Calculated properties

HSE predicts that a (10-10)-oriented hexagonal Al3CoNi2Zr3 surface (P-62m, hexagonal) (5.9 Å thick) has a calculated band gap of 0.00 eV. r²SCAN predicts that neutral interstitial bismuth (Bi_i) in tetragonal Bi2LaSn (P4/mmm, tetragonal) (pure-element reservoirs, 32-atom supercell) has a defect formation energy of 1.52 eV. LDA predicts that monoclinic BiS6Sb2Sc (Cm, monoclinic) has a mean electron mass of 0.49 m_e. HSE predicts that a neutral germanium antisite on the selenium site (Ge_Se) (3-fold site) in monoclinic Ge7SSe2Te4 (Cm, monoclinic) (42-atom host supercell) (remark: doubtful) has a calculated gap between filled and empty levels of 0.273 eV. r²SCAN predicts that a (010)-oriented monoclinic CoGe4NiRu2 surface (Cm, monoclinic) (9.3 Å thick) has a density of states within about 0.2 eV of the Fermi level of 0.511 states/eV per atom. GGA-PBEsol predicts that Zn substituting for Ge in beta-Ge3N4 (P63/m) (1 in 18) (remark: doubtful: the moment doesn't fit the electron count, so bands are partly filled on this k-mesh) has a net spin moment of the cell of 1.666 μB and a largest spin moment on one atom of 0.432 μB. mBEEF gives a (010)-oriented orthorhombic HfN2TiZr2 surface (Amm2, orthorhombic) (15.2 Å thick) a work function of 3.28 eV. PET-MAD-S 1.6 (machine-learned potential) gives trigonal LiNaTe2Zn (P3m1, trigonal) an elastic constant C44 of 12.07 GPa, a Poisson's ratio (Hill average) of 0.250, a longitudinal speed of sound in a polycrystal of 3.291 km/s, a transverse speed of sound in a polycrystal of 1.900 km/s and an elastic Debye temperature of 212.0 K. GGA-PBEsol predicts that a neutral missing gold atom (V_Au) (10-fold site) in orthorhombic Au8CuSn2 (Immm, orthorhombic) (pure-element reservoirs, 33-atom supercell) has a defect formation energy of 0.73 eV. r²SCAN predicts that neutral interstitial hydrogen (H_i) in rhombohedral AuBa2P (R-3m, rhombohedral) (28-atom host supercell) (remark: doubtful) has a net spin moment of the cell of 0.247 μB and a largest spin moment on one atom of 0.009 μB. HSE predicts that rhombohedral Ni3Pt (R-3m, rhombohedral) has a density of states within about 0.2 eV of the Fermi level of 0.297 states/eV per atom, a spin polarisation near the Fermi level of -17.68 % and a largest spin moment on one atom of 1.103 μB. HSE predicts that the (110) surface of Y2CoAl (P4/mmm) (4.8 Å film) has a density of states within about 0.2 eV of the Fermi level of 0.432 states/eV per atom and a largest spin moment on one atom of 1.927 μB. GGA-PBEsol gives a neutral missing silver atom (V_Ag) (4-fold site) in triclinic Ag3As2O8 (P-1, triclinic) (26-atom host supercell) a density of states within about 0.4 eV of the Fermi level of 0.280 states/eV per atom. PBE0 gives a neutral missing cobalt atom (V_Co) in monoclinic BaCoO5Ta (C2/c, monoclinic) (32-atom host supercell) a calculated widest gap near the Fermi level of 2.999 eV, a calculated gap between filled and empty levels of 2.999 eV, a net spin moment of the cell of 15 μB and a largest spin moment on one atom of 3.213 μB. DD-PBE0 gives Al3PAs2 (Pm) a calculated widest gap near the Fermi level of 2.087 eV and a calculated gap between filled and empty levels of 2.087 eV. r²SCAN gives a sheet of Pt3SeS5 (remark: doubtful) an electron affinity of 4.42 eV. HSE gives a (10-10)-oriented hexagonal Mg6Sr2Zn3 surface (P-62m, hexagonal) (14.7 Å thick) (remark: doubtful) a density of states within about 0.2 eV of the Fermi level of 0.526 states/eV per atom. LDA predicts that a (010)-oriented orthorhombic Cs2PdTe2 surface (Immm, orthorhombic) (16.4 Å thick) has an electron affinity of 3.26 eV. HSE12s predicts that the (110) surface of RhCo (I41/amd) (10.2 Å film) has a density of states within about 0.2 eV of the Fermi level of 0.338 states/eV per atom, a spin polarisation near the Fermi level of -33.59 % and a largest spin moment on one atom of 2.586 μB. SevenNet-l3i5+D3(BJ) (machine-learned potential) predicts that monoclinic AsO6SbU (Cm, monoclinic) has a volume of 14.1 Å³/atom. HSE gives trigonal Mg4NiO8Zn3 (P3m1, trigonal) a largest spin moment on one atom of 1.700 μB. v2-sregTM predicts that vanadium incorporated on the niobium sublattice in C15 Cr2Nb (site fraction 1/8) has a density of states within about 0.4 eV of the Fermi level of 1.117 states/eV per atom. WC gives cubic NiPdSnTi (F-43m, cubic) a density of states within about 0.2 eV of the Fermi level of 0.643 states/eV per atom and a mean Fermi velocity of 3.150 10⁵ m/s. r²SCAN gives orthorhombic GeMn6V5 (Cmmm, orthorhombic) (remark: doubtful) a density of states within about 0.4 eV of the Fermi level of 0.465 states/eV per atom, a spin polarisation near the Fermi level of 25.49 % and a largest spin moment on one atom of 2.979 μB.